| compound | system | functional | remark | most stable charge state for E_F at the valence band maximum of monoclinic HfO2 [e] | stable q for E_F = CBM of monoclinic HfO2 [e] |
|---|---|---|---|---|---|
| O vacancy with added N near the interface of monoclinic HfO2(001) on amorphous SiO2 | defect depth 0.2 Å from interface 1, host m-HfO2 | HISS | one site in one model; shallow levels aren't counted; includes a wider rearrangement of the stack | 3 | -1 |